{"formula": "rhombohedral Cu₃IrSc₄", "sg": "R-3m", "xc": "r²SCAN", "mean Bader basin volume (Sc) [Å³]": 11.0, "mean Bader basin volume (Ir) [Å³]": 28.5, "mean Bader basin volume (Cu) [Å³]": 20.8}
{"formula": "orthorhombic PtCoLa₂", "sg": "Amm2", "xc": "r²SCAN", "net magnetic moment [μB/atom]": 0.00}